crystal; space group; case; functional; remark; ¹⁷O isotropic hyperfine coupling constant [MHz]; anisotropic ¹⁷O hyperfine coupling constant b (A∥ = a + 2b) [MHz]
α-quartz SiO2; P3221; As on Si's site next to N on O's site, charge -1, spin 1/2, about C1 symmetry, nucleus: O with 2 Si at 1.60 to 1.61 Å, 4.4 Å from the atom with the most spin; r2SCAN on HSE06 geometries; "this charge is never the stable one; in a test radical the isotropic part was over 25% off the all-electron value"; -10.1; -1.05